A C atom (in C4H10Ga; bonded to 2 H, C and Ga; one of 2 alike) of reacted GaEt3 (split into C4H10Ga (on O) and C2H5 (on Si)) on dried a-SiO2 with strained, exposed Si atoms and 1.4 free OH groups per nm² (adsorbed at a surface density of 0.69 × 10¹⁴ per cm²) was studied in r2SCAN+rVV10 (remark: one small patch, and a learned potential made the glass; the surface is metastable, as it has a lower form; other products may be lower), where its bond length C-H equals 1.09 Å, its bond length C-C equals 1.53 Å, its bond length C-Ga equals 1.94 Å and its height above the adsorbate-free surface's top heavy atom equals 0.5 Å.